First-principles data

F on O's site next to N on O's site in alpha-SnO (P4/nmm) (charge 0) was studied in r²SCAN, where its Bader charge of one O atom 4.2 Å from the defect center equals -1.32 e, its O Bader charge averaged over 2 atoms located 4.8 Å from the center of the defect equals -1.32 e and its O Bader charge averaged over 2 atoms located 4.9 Å from the center of the defect equals -1.31 e. Within r2SCAN on r2SCAN+rVV10 geometries, an O atom (in C3NiO3; bonded to C; O-C 1.16 Å; one of 2 alike) of the adsorbed product of the step Ni(CO)4 → Ni(CO)3* + CO* on clean Pt(111) surface (adsorbed at a surface density of 0.94 × 10¹⁴ per cm²) (remark: the program warned about the relaxation's electronic state; the product may have lower forms) is found to have an O Bader charge (ground state) of -1.10 e, a final-state partial charge on O from Bader analysis, including the charge of the core hole of -0.72 e and a change in adsorbate Bader electron population from the ground state to the core-hole state (overestimates electron transfer) of 0.87. Within r2SCAN on r2SCAN+rVV10 geometries, an O atom (in C6H15O6Si; bonded to H and O; accepting an H bond from O, donating an H bond to O) of the adsorbed product of the step O-Si(OEt)3* + O3 → O-Si(OEt)2(OCHMe-OOOH)* (earlier: Si(OEt)4 binds at O-H and loses OEt as EtOH) on α-cristobalite SiO2(101) with 4.9 single silanols per nm² (coverage 0.61 per nm²) (remark: the product may have lower forms) is found to have an O Bader charge (ground state) of -0.63 e. An O atom (bonded to H and C, and to Y of the surface) of intact adsorbed HCOOH on bare bixbyite Y2O3(111) (coverage 0.52 per nm²) was studied in r2SCAN on r2SCAN+rVV10 geometries (remark: at best metastable, as a reacted form is lower), where its O Bader charge (ground state) equals -1.19 e, its final-state partial charge on O from Bader analysis, including the charge of the core hole equals -0.74 e and its change in adsorbate Bader electron population from the ground state to the core-hole state (overestimates electron transfer) equals 0.23. Within r2SCAN on r2SCAN+rVV10 geometries, an O atom (in C5CrO5; bonded to C; O-C 1.14 Å; one of 2 alike) of the adsorbed product of the step Cr(CO)6 → Cr(CO)5* + CO on hydroxylated (-111) surface of monoclinic HfO2 with 2.3 terminal and 2.3 bridging OH groups per nm² (adsorbed at a surface density of 0.76 × 10¹⁴ per cm²) (remark: the product may have lower forms) is found to have an O Bader charge (ground state) of -1.14 e. La substituting for Al paired with Mg substituting for Al in corundum (aluminum oxide) (net charge -1 e) was studied in r²SCAN, where its Bader charge of one O atom 1.3 Å from the defect center equals -1.54 e, its Bader charge of one O atom 1.8 Å from the defect center equals -1.65 e, its Bader charge of one O atom 2.1 Å from the defect center equals -1.66 e, its Bader charge of one Al atom 2.4 Å from the defect center equals 2.51 e, its Bader charge of one O atom 2.6 Å from the defect center equals -1.67 e and its O QTAIM charge (single atom, 2.7 Å from the defect centre, lower-valued of 2 site types there) equals -1.66 e. Within r²SCAN, Ge substituting for La paired with a missing O atom in A-lanthana (defect charge +3, sites: O (6 × La at 2.73 Å) and O (4 × La at 2.37–2.45 Å)) is found to have a Bader charge of one O atom 1.5 Å from the defect center of -1.39 e, a Bader charge of one La atom 2.0 Å from the defect center of 2.11 e, a Bader charge of one O atom 2.3 Å from the defect center of -1.35 e, a Bader charge of one La atom 2.4 Å from the defect center of 2.11 e, a Bader charge of one La atom 2.9 Å from the defect center of 2.07 e and a Bader charge of one O atom 3.1 Å from the defect center of -1.35 e. Within r2SCAN on r2SCAN+rVV10 geometries, an O atom (in C5H13AlO; bonded to C and Al, and to Si of the surface) of reacted AlMe2(OiPr) (turned into C5H14AlO2 (with OH from the slab, on Si)) on Si0.5Ge0.5(100), with OH on each dimer's Si and H on its Ge, on alternate sides of the row (coverage 0.82 per nm²) (remark: one random arrangement of the alloy; other products may be lower) is found to have an O Bader charge (ground state) of -1.45 e, a final-state partial charge on O from Bader analysis, including the charge of the core hole of -0.88 e and a change in adsorbate Bader electron population from the ground state to the core-hole state (overestimates electron transfer) of 0.21. Within r²SCAN, Ca substituting for Zr paired with Ti substituting for Zr in monoclinic zirconium dioxide (P21/c) (charge -2, atom: O with 1 Ti at 1.79 Å, 1 Zr at 2.16 Å and 1 Ca at 2.31 Å, 1.8 Å from the defect) is found to have a net Bader charge on O in the ground state of -1.18 e and a change in O Bader charge relative to the perfect crystal of 0.12 e. Y substituting for Zr paired with a H interstitial in HZO (Pc) (polar orthorhombic phase, Hf and Zr in alternate (001) planes, charge -2, atom: O with 2 Hf at 2.06 to 2.32 Å, 1 Zr at 2.21 Å, 1 Y at 2.22 Å and 3 O at 2.41 to 2.59 Å, 2.2 Å from the defect) was studied in r²SCAN, where its net Bader charge on O in the ground state equals -1.34 e and its change in O Bader charge relative to the perfect crystal equals -0.02 e. Within r2SCAN on r2SCAN+rVV10 geometries, an O atom (bonded to H and C, and to Si of the surface; donating an H bond to N) of intact adsorbed EtOH on amorphous Si3N4 surface bearing 4.3 F nm⁻² and 4.3 NH nm⁻² (adsorbed at a surface density of 0.86 × 10¹⁴ per cm²) (remark: one small patch, and a learned potential made the glass; the surface is metastable, as it has a lower form) is found to have an O Bader charge (ground state) of -1.30 e, a final-state partial charge on O from Bader analysis, including the charge of the core hole of -0.80 e and a change in adsorbate Bader electron population from the ground state to the core-hole state (overestimates electron transfer) of 0.19. Within r²SCAN, an O atom (bonded to 1 Hf at 2.10 Å, 2 Zr at 2.10 to 2.19 Å and 1 Mg at 2.11 Å; bonded to the added Mg; 3.8 Å into the orthorhombic Hf0.5Zr0.5O2 from the electrode's outer plane that the polarization points towards) at Mg on Hf's site (3.0 Å into the orthorhombic Hf0.5Zr0.5O2 from the electrode's outer plane that the polarization points towards) in a stack of orthorhombic Hf0.5Zr0.5O2 between TiN(111) electrodes with 5.6 more O per nm² (remark: one small model of the interface; the oxide has a head-to-head domain wall) is found to have an O Bader charge (ground state) of -1.39 e and an on-site electron population difference, core-hole state minus ground state, in bands within ~1 eV of EF of 0.01. An O atom (bonded to H and C, and to In of the surface; donating an H bond to O) of intact adsorbed EtOH on adsorbate-free In2O3(111) in the bixbyite structure (adsorbed at a surface density of 0.56 × 10¹⁴ per cm²) was studied in r2SCAN on r2SCAN+rVV10 geometries, where its O Bader charge (ground state) equals -1.25 e, its final-state partial charge on O from Bader analysis, including the charge of the core hole equals -0.79 e and its change in adsorbate Bader electron population from the ground state to the core-hole state (overestimates electron transfer) equals 0.21.